DFT results

## Pd2BeAl in Fm-3m
DFT (r2SCAN) results
volume: 12.8 Å³/atom